First-principles data

[r²SCAN] monoclinic SnHgCu2Se3S in Cm, #8: D_calc = 6.232 g/cm3, average nearest-neighbor distance = 2.400 Å, lattice parameter a = 8.187 Å, lattice parameter b = 8.204 Å, cell parameter along the c axis = 6.979 Å, ∠(a, c) of the conventional cell = 125.6 °
[GGA-PBEsol] triclinic V9Te5Se3 in P1, #1: D_calc = 6.924 g/cm3, average nearest-neighbor distance = 2.516 Å, lattice parameter a = 6.927 Å, lattice parameter b = 6.964 Å, cell parameter along the c axis = 7.116 Å, mean bond length at the Se site for 5-fold coordination = 2.538 Å
[r²SCAN] tetragonal Hg2PoTe in P4/mmm, #123: D_calc = 10.42 g/cm3, average nearest-neighbor distance = 3.083 Å, mean bond length at the Po site for 6-fold coordination = 3.086 Å, mean bond length at the Te site for 6-fold coordination = 3.086 Å
[GGA-PBEsol] cubic Al4Cu4AuAg3Mn4 in P-43m, #215: D_calc = 8.120 g/cm3, average nearest-neighbor distance = 2.634 Å, lattice parameter a = 6.086 Å, mean bond length at the Au site for 8-fold coordination = 2.635 Å, mean bond length at the Ag site for 8-fold coordination = 2.635 Å
[r²SCAN] tetragonal Ag2CuY3 in P4/mmm, #123: D_calc = 6.630 g/cm3, average nearest-neighbor distance = 3.076 Å, mean bond length at the Ag site for 8-fold coordination = 3.127 Å
[r²SCAN] monoclinic Ga3B5In4P8As4 in C2, #5: D_calc = 4.730 g/cm3, average nearest-neighbor distance = 2.173 Å, lattice parameter a = 7.378 Å, lattice parameter b = 32.46 Å, cell parameter along the c axis = 5.215 Å, ∠(a, c) of the conventional cell = 134.5 °
[r²SCAN] orthorhombic NiCeSi4 in Cmcm, #63: D_calc = 5.303 g/cm3, average nearest-neighbor distance = 2.473 Å, lattice parameter a = 3.836 Å, lattice parameter b = 17.39 Å, cell parameter along the c axis = 5.843 Å, average nearest-neighbor distance for silicon atoms = 2.392 Å
[r²SCAN] In4PN3 in P63mc: D_calc = 6.207 g/cm3, average nearest-neighbor distance = 2.223 Å, lattice parameter a = 7.395 Å, cell parameter along the c axis = 6.014 Å, mean bond length at the N site for 4-fold coordination = 2.196 Å, mean bond length at the P site for 4-fold coordination = 2.486 Å
[r²SCAN] monoclinic HgCdSn2S4 in P2/m, #10: D_calc = 5.405 g/cm3, average nearest-neighbor distance = 2.842 Å, mean bond length at the Hg site for 12-fold coordination = 3.672 Å, mean bond length at the Cd site for 12-fold coordination = 3.672 Å
[r²SCAN] tetragonal Tl4Pd8Pt3Ni in I4/mmm, #139: D_calc = 14.55 g/cm3, average nearest-neighbor distance = 2.791 Å, lattice parameter a = 8.185 Å, cell parameter along the c axis = 7.882 Å, mean bond length at the Pt site for 12-fold coordination = 2.871 Å, mean bond length at the Ni site for 12-fold coordination = 2.824 Å
[r²SCAN+D3(BJ)] monoclinic TaSeS in Pm, #6: D_calc = 7.836 g/cm3, average nearest-neighbor distance = 2.496 Å, lattice parameter a = 5.886 Å, lattice parameter b = 3.408 Å, cell parameter along the c axis = 12.54 Å, ∠(a, c) of the conventional cell = 100.1 °
[r²SCAN] monoclinic GaInAl4N2As4 in Cm, #8: D_calc = 4.490 g/cm3, average nearest-neighbor distance = 2.168 Å, lattice parameter a = 19.68 Å, lattice parameter b = 3.740 Å, cell parameter along the c axis = 6.594 Å, ∠(a, c) of the conventional cell = 109.1 °
[HSE] tetragonal HfGeO4 in I4_1/amd, #141: D_calc = 7.605 g/cm3, average nearest-neighbor distance = 1.798 Å, lattice parameter a = 6.645 Å, cell parameter along the c axis = 6.233 Å, mean bond length at the Ge site for 4-fold coordination = 1.737 Å
[r²SCAN] orthorhombic Ga2SiO5 in Cmcm, #63: D_calc = 5.134 g/cm3, average nearest-neighbor distance = 1.805 Å, lattice parameter a = 3.554 Å, lattice parameter b = 9.661 Å, cell parameter along the c axis = 9.325 Å, mean bond length at the Ga site for 6-fold coordination = 2.018 Å
[GGA-PBEsol] triclinic Bi2AgCu3O8 in P-1, #2: D_calc = 8.421 g/cm3, average nearest-neighbor distance = 1.965 Å, lattice parameter a = 5.774 Å, lattice parameter b = 5.865 Å, cell parameter along the c axis = 6.339 Å, mean bond length at the Cu site for 4-fold coordination = 1.886 Å
[r²SCAN] orthorhombic InAl2Sb3 in Cmc2_1, #36: D_calc = 4.729 g/cm3, average nearest-neighbor distance = 2.699 Å, lattice parameter a = 13.32 Å, lattice parameter b = 7.692 Å, cell parameter along the c axis = 7.321 Å, mean bond length at the In site for 4-fold coordination = 2.836 Å